DFT results

formula & symmetry & method & resistivity ρ at 300 K [μΩ-cm] \\
\hline
SrPdZn & P-6m2 & r²SCAN & 10 \\
BaAuAlGe$_2$ & I4mm, #107 & GGA-PBEsol & 15 \\
TaSi & P2$_1$3, #198 & r²SCAN & 19 \\
InZr$_3$ & I4/mmm, #139 & r²SCAN & 43 \\
Pd$_7$Sb & Fm$\bar{3}$m, #225 & r²SCAN & 45 \\
PtAu$_2$ & P$\bar{3}$m1, #164 & r²SCAN & 4 \\
Mg6AgZn & I4/mmm & GGA-PBEsol & 7 \\
ordered Hf$_{0.5}$Ti$_{0.5}$Ga & P4/mmm, No. 123 & r²SCAN & 17 \\